| Formula | System | Theory | Remark | Result |
|---|---|---|---|---|
| clean monoclinic HfO2(-111) slab | surface Hf atom (bonded to 6 O, and to O of the adsorbate; 1.3 Å below the adsorbate-free surface's top heavy atom; one of 2 alike) beside reacted acetylacetone (enol) (split into C5H7O2 (on Hf) and H (on O)), surface concentration Γ = 0.76 nm⁻² | HSE06 ΔSCF on r²SCAN+rVV10 geometries | its lab check passed, but had no case like this; other products may be lower; less sure for a transition metal in a compound | Hf 4f7/2 chemical shift referenced to the substrate's own Hf 4f7/2 line 0.11 eV |
| non-crystalline SiO2 carrying 4.1 OH per nm² of surface | Hf atom (bonded to 4 O, and to O of the surface) of intact adsorbed Hf(OMe)4, surface concentration Γ = 0.69 nm⁻² | HSE06 ΔSCF on r²SCAN+rVV10 geometries | not checked against measurements; one small patch, and a learned potential made the glass; the surface is metastable, as it has a lower form; less sure for a transition metal in a compound | core-level Hf 4f7/2 binding-energy shift (relative to Hf bonded to 4 O in gaseous Hf(OMe)4) 0.48 eV |
| hydroxylated α-Al2O3(0001) surface with 15.3 bridging OH groups per nm² | Hf atom (bonded to 4 O, and to 3 O of the surface) of intact adsorbed Hf(OMe)4, surface concentration Γ = 0.73 nm⁻² | HSE06 ΔSCF on r²SCAN+rVV10 geometries | not checked against measurements; less sure for a transition metal in a compound | core-level Hf 4f7/2 binding-energy shift (relative to Hf bonded to 4 O in gaseous Hf(OMe)4) -1.41 eV |
| clean (0001) surface of β-Si3N4 | Hf atom (bonded to 4 Cl, and to 3 N of the surface) of intact adsorbed HfCl4, surface concentration Γ = 0.67 nm⁻² | r²SCAN ΔSCF on r²SCAN+rVV10 geometries | not checked against measurements; the surface is metastable, as it has a lower form; partly dissociated, with a bond stretched by over 18%; less sure, as electrons probably drifted into a level that the hole pulls down; less sure for a transition metal in a compound | ΔBE(Hf 4f7/2) vs. gas-phase HfCl4 (reference Hf bonded to 4 Cl) -1.73 eV; final-state component ΔE_final of the Hf 4f7/2 shift from Hf bonded to 4 Cl in HfCl4 gas -1.59 eV |
| hydroxylated monoclinic ZrO2(-111) surface (4.5 bridging OH/nm²) | Hf atom (in C9H24HfN3; bonded to 3 N, and to 2 O of the surface) of the adsorbed product of the step O-H* + Hf(NEtMe)4 → O-Hf(NEtMe)3* + HNEtMe, surface concentration Γ = 0.75 nm⁻² | PBEsol ΔSCF on r²SCAN+rVV10 geometries | not checked against measurements; the product may have lower forms; less sure for a transition metal in a compound | chemical shift of the Hf 4f7/2 binding energy relative to hafnium bonded to 4 nitrogen atoms in gaseous tetrakis(ethylmethylamido)hafnium -0.04 eV |
| bare Al(111) | Hf atom (bonded to 4 N, and to 2 Al of the surface) of intact adsorbed Hf(NMe2)4, coverage 0.91 per nm² | r²SCAN ΔSCF on r²SCAN+rVV10 geometries | not checked against measurements; less sure for a transition metal in a compound | core-level Hf 4f7/2 binding-energy shift (relative to Hf bonded to 4 N in gaseous Hf(NMe2)4, after adding the adsorbate-free surface's work function) -0.32 eV; initial-state part of the Hf 4f7/2 shift (relative to Hf bonded to 4 N in gaseous Hf(NMe2)4, after adding the adsorbate-free surface's work function) 2.13 eV; final-state (screening) part of the Hf 4f7/2 shift (relative to Hf bonded to 4 N in gaseous Hf(NMe2)4, after adding the adsorbate-free surface's work function) -2.45 eV |
| bare RuAl(110) | Hf atom (bonded to 4 Cl, and to Al of the surface) of intact adsorbed HfCl4, coverage 1.00 per nm² | PBEsol ΔSCF on r²SCAN+rVV10 geometries | not checked against measurements; at best metastable, as a reacted form is lower; less sure for a transition metal in a compound | Hf 4f7/2 chemical shift from hafnium bonded to 4 Cl in the free HfCl4 molecule, vacuum-referenced by adding the adsorbate-free surface's work function -3.69 eV |
| H/Si0.5Ge0.5(100)-(2×1) with two H per dimer, one on each atom | Hf atom (bonded to 4 Cl and H) of intact adsorbed HfCl4, surface concentration Γ = 0.82 nm⁻² | PBEsol ΔSCF on r²SCAN+rVV10 geometries | not checked against measurements; one random arrangement of the alloy; less sure, as electrons probably drifted into a level that the hole pulls down; less sure for a transition metal in a compound | ΔBE(Hf 4f7/2) vs. gas-phase HfCl4 (reference Hf bonded to 4 Cl) -1.98 eV |
| pristine Cu(111) | Hf atom (bonded to 3 N and 5 C) of intact adsorbed HfCp(NMe2)3, surface concentration Γ = 0.67 nm⁻² | r²SCAN ΔSCF on r²SCAN+rVV10 geometries | not checked against measurements; less sure for a transition metal in a compound | core-level Hf 4f7/2 binding-energy shift (relative to Hf bonded to 3 N and 5 C in gaseous HfCp(NMe2)3, after adding the adsorbate-free surface's work function) 0.61 eV; initial-state part of the Hf 4f7/2 shift (relative to Hf bonded to 3 N and 5 C in gaseous HfCp(NMe2)3, after adding the adsorbate-free surface's work function) 2.71 eV; final-state (screening) part of the Hf 4f7/2 shift (relative to Hf bonded to 3 N and 5 C in gaseous HfCp(NMe2)3, after adding the adsorbate-free surface's work function) -2.10 eV |
| bare Ru(0001) | Hf atom (in C11H13Hf; bonded to H and 11 C, and to 2 Ru of the surface) of reacted HfCp2Me2 (split into C11H13Hf (on Ru) and CH3 (on Ru)), coverage 0.99 per nm² | r²SCAN ΔSCF on r²SCAN+rVV10 geometries | not checked against measurements; other products may be lower; less sure for a transition metal in a compound | core-level Hf 4f7/2 binding-energy shift (relative to Hf bonded to 12 C in gaseous HfCp2Me2, after adding the adsorbate-free surface's work function) -0.33 eV; initial-state part of the Hf 4f7/2 shift (relative to Hf bonded to 12 C in gaseous HfCp2Me2, after adding the adsorbate-free surface's work function) 2.25 eV; final-state (screening) part of the Hf 4f7/2 shift (relative to Hf bonded to 12 C in gaseous HfCp2Me2, after adding the adsorbate-free surface's work function) -2.58 eV |
| H/Si(100)-(2×1) (1 ML, one H per dimer atom) | Hf atom (in HfI3; bonded to 3 I, and to Si of the surface) of the adsorbed product of the step Si-H* + HfI4 → Si-HfI3* + HI, surface concentration Γ = 0.85 nm⁻² | r²SCAN ΔSCF on r²SCAN+rVV10 geometries | not checked against measurements; the product may have lower forms; less sure, as electrons probably drifted into a level that the hole pulls down; less sure for a transition metal in a compound | ΔBE(Hf 4f7/2) vs. gas-phase HfI4 (reference Hf bonded to 4 I) -1.93 eV; final-state component ΔE_final of the Hf 4f7/2 shift from Hf bonded to 4 I in HfI4 gas -1.62 eV |
| hydroxylated h-La2O3(0001) with 10.0 OH nm⁻² | Hf atom (in C6H18HfN3; bonded to 3 N, and to 3 O of the surface) of the adsorbed product of the step O-H* + Hf(NMe2)4 → O-Hf(NMe2)3* + HNMe2, surface concentration Γ = 0.83 nm⁻² | r²SCAN ΔSCF on r²SCAN+rVV10 geometries | not checked against measurements; one of several forms of this termination; the surface is metastable, as it has a lower form; the product may have lower forms; a little less sure, as it converged slowly; less sure for a transition metal in a compound | change in hafnium 4f7/2 binding energy from Hf bound to 4 N in tetrakis(dimethylamino)hafnium gas -1.52 eV; final-state (screening) part of the Hf 4f7/2 shift (relative to Hf bonded to 4 N in gaseous Hf(NMe2)4) -0.85 eV |